Calculated properties

DFT-PBEsol gives rubidium germanium chloride in R3m a crystallographic density Dx of 3.07 g cm⁻³.
DFT-r2SCAN predicts that rutile-type magnesium hydride has a crystallographic density Dx of 1.45 g cm⁻³, an energy relative to the most stable decomposition products of -265 meV/atom and a cohesive energy Ec of 2.39 eV/atom. As measured, MgH2 (P42/mnm) has a density of 1.45 g/cm³ (tetragonal, 298 K) and a cohesive energy of 2.27 eV per atom.
DFT-r2SCAN gives Ac2 Ga5 Hg3 in P-4m2 a crystallographic density Dx of 10.04 g cm⁻³, a cohesive energy Ec of 2.77 eV/atom and a DOS at EF of 0.299 per eV per atom.
DFT-r2SCAN predicts that manganese(II) sulfide in P63/mmc has a crystallographic density Dx of 4.24 g cm⁻³, an energy relative to the most stable decomposition products of 30 meV/atom and a cohesive energy Ec of 4.18 eV/atom. In experiments on MnS (Fm-3m), the cohesive energy is 773 kJ/mol (heats of formation). In experiments on MnS (alabandite, Fm-3m), the density is 4.0546 g/cm³ (X-ray).
DFT-r2SCAN predicts that Na4Al3Si3O12I in P-43n has a crystallographic density Dx of 2.62 g cm⁻³, an energy relative to the most stable decomposition products of -28 meV/atom and a cohesive energy Ec of 5.68 eV/atom.
DFT-r2SCAN predicts that Li1 Sb1 Se2 in Fd-3m has a crystallographic density Dx of 5.12 g cm⁻³, an energy relative to the most stable decomposition products of 19 meV/atom and a cohesive energy Ec of 2.99 eV/atom.
DFT-r2SCAN predicts that sodium germanate in Cmc21 has a crystallographic density Dx of 3.36 g cm⁻³, an energy relative to the most stable decomposition products of -60 meV/atom and a cohesive energy Ec of 4.37 eV/atom. When it is measured, the density is 3.31 g/cm³ (295 K).
r²SCAN+rVV10 gives F5 K5 O6 Ti3 in P21/m (without spin polarization) a crystallographic density Dx of 3.32 g cm⁻³ and a cohesive energy Ec of 5.29 eV/atom.
DFT-r2SCAN gives Ba2PbBrCl5 in Cm a crystallographic density Dx of 4.18 g cm⁻³, an energy relative to the most stable decomposition products of 26 meV/atom and a cohesive energy Ec of 3.99 eV/atom.
r²SCAN+rVV10 gives As1 Cs2 Ge1 Sb1 in P-1 a crystallographic density Dx of 4.61 g cm⁻³ and a cohesive energy Ec of 2.81 eV/atom.
r²SCAN+rVV10 gives rubidium tribromide in P4/mmm a crystallographic density Dx of 3.33 g cm⁻³, an energy relative to the most stable decomposition products of 77 meV/atom and a cohesive energy Ec of 2.30 eV/atom.
r²SCAN+rVV10 predicts that sodium tetrathiovanadate in I-43m has a crystallographic density Dx of 2.43 g cm⁻³, an energy relative to the most stable decomposition products of 31 meV/atom and a cohesive energy Ec of 3.79 eV/atom.